DFT results

* CuInSe2 (space group P3m1): HSE06 calculated bandgap 0.62 eV [observed: CuInSe2 (chalcopyrite, I-42d): band gap = 1.02 eV]
* Ag2Pd (space group P-3m1): r²SCAN calculated bandgap 0.00 eV